formula; space group; case; theory; remark; E_a(H₂S* dissociation, r2SCAN) [eV]; E_ads(dissociated H₂S, adjacent fragments, r2SCAN) [eV]; E_TS(H₂S dissociation, r²SCAN) [eV]
Pt7InSi2; I4/mmm; (001) surface; DFT-r2SCAN; on the Pt side of (001), next to Pt; 0.06; -1.93; -0.87